Simulation summary

mTASK run on Pt3SeS5 (Cm) (remark: doubtful) finished: electron band mass = 0.35 m₀
r²SCAN run on RhNbO4 (P2/c) finished: electron band mass = 0.76 m₀
rVV10 run on PbGe2Br6 (C2/m, #12), 2D sheet, 1-layer finished: electron band mass = 0.30 m₀
HSE12s run on NaCuF3 (Pnma) (remark: doubtful) finished: electron band mass = 2.68 m₀